Simulation summary

[Sn(CH3N5)(OH)(H2O)2]+ in water, distorted seesaw, singlet, ligand bound by 1 ring N, protonated at ring N; ligand, in any protonation state: 5-aminotetrazolate / B3LYP-D4/C-PCM with no outer waters / tin–ring nitrogen bond length: 2.315 Å / Sn–O(hydroxo) bond length: 2.094 Å / shortest Sn–OH2 bond length: 2.521 Å / maximum Sn–O distance to coordinated water: 2.563 Å
aqueous [Sn(C2H3N3)(OH)(H2O)2]⁺, distorted seesaw, singlet, ligand bound by 1 ring N, protonated at ring N; ligand, in any protonation state: 1,2,4-triazole / B3LYP-D4/C-PCM with no outer waters / tin–ring nitrogen bond length: 2.382 Å / Sn–O(hydroxo) bond length: 2.076 Å / shortest Sn–OH2 bond length: 2.511 Å / maximum Sn–O distance to coordinated water: 2.523 Å